B3LYP-D4/C-PCM with 12 explicit outer waters predicts that aqueous [Ba(C3H3O4)(H2O)8]⁺ (capped square antiprismatic, singlet, ligand bound by 1 carboxyl O, protonated at carboxyl O; ligand, in any protonation state: malonate) has a mean barium–carboxyl oxygen bond length of 2.860 Å, a mean bond length ⟨Ba–O_w⟩ of 2.894 Å, a hydrogen-bond number N_HB (donor: solute, acceptor: outer waters) of 13 and a H-bond count with outer waters (solute as acceptor) of 7.